FeRuN4 in P21212 was studied in HSE06, where its E_f equals 0.45 eV atom⁻¹.
Rb2TeO4 in I4/mmm was studied in HSE06 (remark: doubtful: it includes the strain energy of another functional's geometry), where its E_f equals -1.36 eV atom⁻¹.
Within r2SCAN, LaYNi4Ga2 in P-6m2 is found to have an E_f of -0.53 eV atom⁻¹.
CoNiSi in P63/mmc was studied in r2SCAN, where its E_f equals -0.36 eV atom⁻¹.
Within mBEEF, Pd8Ge in I4/mmm is found to have an E_f of -0.21 eV atom⁻¹.
ScPt5As in P4/mmm was studied in LDA, where its E_f equals -0.77 eV atom⁻¹.
C5H3Br2N in Fmm2 was studied in LDA, where its E_f equals 0.00 eV atom⁻¹.
Within r2SCAN, BaHg4Sb2 in C2/m (remark: doubtful: it includes the strain energy of another functional's geometry) is found to have an E_f of -0.29 eV atom⁻¹.
SnGe3STeSe2 in Aem2 was studied in r2SCAN (remark: doubtful: it includes the strain energy of another functional's geometry), where its E_f equals -0.15 eV atom⁻¹.
Within HSE06, Ti3VC2P2 in P-6m2 (P-6m2 order with 20% unlike pairs) (remark: doubtful: it includes the strain energy of another functional's geometry) is found to have an E_f of -1.09 eV atom⁻¹.
Within r2SCAN+rVV10, Nb3Pd4Si4 in Immm is found to have an E_f of -0.59 eV atom⁻¹.
VSnO4 in Pmc21 was studied in r2SCAN, where its E_f equals -2.11 eV atom⁻¹.
Within r2SCAN, Ti2TaSi3 in Cmmm is found to have an E_f of -0.43 eV atom⁻¹.
Within TM, Rh6IrPt in P4/mmm (remark: doubtful: it includes the strain energy of another functional's geometry) is found to have an E_f of -0.02 eV atom⁻¹.
CsNaMgCdBi2 in Pmm2 was studied in HSE06, where its E_f equals -0.45 eV atom⁻¹.
WMoS2Te2 in P-3m1 was studied in HSE06+D3(BJ) (remark: doubtful: it includes the strain energy of another functional's geometry), where its E_f equals -0.57 eV atom⁻¹.
Within r2SCAN, Rh3B2 in Imma (remark: doubtful: it includes the strain energy of another functional's geometry) is found to have an E_f of -0.31 eV atom⁻¹.
Within r2SCAN, Cd3S2Te in P63mc is found to have an E_f of -0.67 eV atom⁻¹.
Within PET-MAD-S 1.6 (machine-learned potential), Nb3P4 in Immm (remark: doubtful: it relaxed to a cell whose proportions differ from the given one's by over 8%) is found to have an E_f of -0.31 eV atom⁻¹.
Within PBEsol, AgBiSe2 in R3m is found to have an E_f of -0.09 eV atom⁻¹. Experimentally, AgBiSe2 (P-3m1) has a formation enthalpy of -94.1 kJ/mol (298 K, EMF).
Within MACE-MPA-0 (machine-learned potential), Cd4SnSiO8 in P2/m is found to have an E_f of -1.61 eV atom⁻¹.
Dy2S2Te in I4/mmm was studied in PET-OMat-S (machine-learned potential), where its E_f equals -1.59 eV atom⁻¹.
V3Se4Te2 in P3m1 (spins ferromagnetic) was studied in rev-vdW-DF2, where its E_f equals -0.54 eV atom⁻¹.
Within TM, Y3SiC in Pm-3m is found to have an E_f of -0.57 eV atom⁻¹.